First-principles data

NbAlBa2O6 (No. 225) was studied in r²SCAN, where its isotropic Poisson ratio (VRH) equals 0.250, its longitudinal sound velocity v_l (polycrystalline) equals 7.020 km/s, its transverse sound velocity v_t of the polycrystalline aggregate equals 4.055 km/s and its Debye temperature Θ_D from the average sound velocity equals 574.9 K.

Ge7C3 (No. 44) was studied in HSE06, where its V/N equals 15.8 A^3/atom.

Hg2Zn2Se2STe (No. 6) was studied in PET-OMat-S (machine-learned potential), where its bulk modulus B_0 equals 46 GPa.

Within PET-MAD-S 1.6 (machine-learned potential), Sr2GeO4 (No. 139) (+1% isotropic strain within the (001) plane) is found to have a V/N of 13.2 A^3/atom.

SnCSi (No. 164) was studied in r²SCAN, where its softest optical mode frequency at q = 0 (negative if unstable) equals 76.30 cm^-1.

Within PBEsol, TiTaMoAl (Pmmm) (remark: doubtful: it relaxed to a cell whose proportions differ from the given one's by over 8%) is found to have a V/N of 15.9 A^3/atom.

AgNiSc2 (No. 123) was studied in HSE12s, where its elastic tensor component C13 equals 76.16 GPa, its elastic tensor component C33 equals 116.5 GPa, its elastic tensor component C44 equals 42.65 GPa, its isotropic Poisson ratio (VRH) equals 0.323, its longitudinal sound velocity v_l (polycrystalline) equals 4.936 km/s and its transverse sound velocity v_t of the polycrystalline aggregate equals 2.521 km/s.

Within HSE06, Sc2Sr3O7 (No. 139) is found to have a calculated VBM–CBM gap of 0.00 eV.

Within TM, VCu2AgSe4 (No. 111) is found to have a calculated minimum direct energy gap of 1.205 eV.

W2TiCr3 (Amm2) was studied in PBEsol, where its V/N equals 13.3 A^3/atom.

Within PBEsol, zircon-type LuPO4 (I41/amd) (+1.5% uniaxial strain along [001]) is found to have an E(ε) − E(0) of 2.413 meV atom⁻¹ and an axial stress under uniaxial loading (tensile positive) of 4.449 GPa.

Within r2SCAN+D3(BJ), Tl2KRbS2 (No. 6) is found to have a V/N of 32.2 A^3/atom.

InYSiGeO7 (No. 1) was studied in PBEsol, where its bulk modulus B_0 equals 132 GPa.

Within OFR2, CuCaO2 (No. 123) is found to have an enthalpy of formation of -1.90 eV atom⁻¹.

Within r²SCAN, CdNaKTe2 (No. 119) is found to have an effective mass of electrons of 0.18 m0.

Within HSE06, Al2Ga2BP5 (No. 160) is found to have a calculated VBM–CBM gap of 1.62 eV.

Within HSE12, LaPtZn (P63/mmc) (remark: doubtful) is found to have an electronic density of states near the Fermi level (within about 0.2 eV) of 0.602 states/eV per atom.

Within PET-OMat-S (machine-learned potential), Sn3In5Ni4 (No. 215) is found to have an isotropic Poisson ratio (VRH) of 0.304, a longitudinal sound velocity v_l (polycrystalline) of 3.966 km/s, a transverse sound velocity v_t of the polycrystalline aggregate of 2.104 km/s and a Debye temperature Θ_D from the average sound velocity of 257.3 K.

RuNiCaSi2 (No. 119) was studied in HSE06, where its enthalpy of formation equals -0.75 eV atom⁻¹.

Within SevenNet-0 (machine-learned potential), MoCu4Al3 (P4/mmm) is found to have a bulk modulus B_0 of 143 GPa.

Within MACE-MPA-0 (machine-learned potential), PtPdSr2Sb2 (No. 7) is found to have an arithmetic mean of the Voigt and Reuss shear moduli of 23.17 GPa, a Hill-averaged Young's modulus of 61.30 GPa, an isotropic Poisson ratio (VRH) of 0.323, a longitudinal sound velocity v_l (polycrystalline) of 3.504 km/s, a transverse sound velocity v_t of the polycrystalline aggregate of 1.792 km/s and a Debye temperature Θ_D from the average sound velocity of 197.7 K.

Within HSE06+BSE, B4CO4 (I-4) (at 2.5 GPa) is found to have a refractive index at 589 nm including excitonic effects of 1.953.

Within PBEsol, CuBi3O6 (P2/m) is found to have a bulk modulus B_0 of 96 GPa.

CuCdCa4O6 (No. 12) was studied in r²SCAN, where its mass density equals 4.502 g/cm³, its mean distance to the closest neighbouring atom equals 2.087 Å, its lattice parameter a equals 5.099 Å, its b-axis length equals 12.58 Å, its unit cell dimension c equals 5.068 Å and its conventional unit cell angle β equals 101.3 deg.

Within PBEsol, ZnHg2MgTe4 (No. 160) is found to have an arithmetic mean of the Voigt and Reuss shear moduli of 14.43 GPa, a Hill-averaged Young's modulus of 38.79 GPa, an elastic tensor component C11 of 64.82 GPa, an elastic tensor component C12 of 31.60 GPa, an elastic tensor component C13 of 27.78 GPa and an elastic tensor component C33 of 69.70 GPa.

BaEuIr2Ge6 (Amm2) was studied in PBEsol (remark: without LO-TO splitting), where its ω_max(Γ) equals 258 cm^-1.

CuGeP2 (No. 122) was studied in r²SCAN, where its phonon resistivity ρ_ph perpendicular to c at room temperature equals 33.45 uOhm cm, its phonon contribution to the c-axis resistivity at room temperature equals 27.70 uOhm cm, its EPC constant λ equals 0.569 and its electron mean free path (EMFP) at room temperature equals 5.385 nm.

SnSrNaK (No. 216) was studied in PET-MAD-S 1.6 (machine-learned potential), where its bulk modulus B_0 equals 19 GPa.

AuIrV6 (No. 200) was studied in optB88-vdW (remark: doubtful: it includes the strain energy of another functional's geometry), where its enthalpy of formation equals -0.27 eV atom⁻¹.

Within PET-OMat-S (machine-learned potential), BaGa2Sb (P4mm) is found to have an arithmetic mean of the Voigt and Reuss shear moduli of 16.11 GPa, a Hill-averaged Young's modulus of 41.18 GPa, an elastic tensor component C11 of 52.13 GPa, an elastic tensor component C12 of 20.34 GPa, an elastic tensor component C13 of 20.74 GPa and an elastic tensor component C33 of 50.35 GPa.

Within HSE06, CuMgP (No. 216) is found to have a calculated VBM–CBM gap of 1.59 eV.

Zr2HfN (No. 5) was studied in r²SCAN, where its softest optical mode frequency at q = 0 (negative if unstable) equals 89.85 cm^-1.